Sn6CuAg5 [R-3]; r2SCAN-L (remark: doubtful: it includes the strain energy of another functional's geometry); energy of mixing from SnCu and SnAg in the P63/mmc structure: 6.622 meV/atom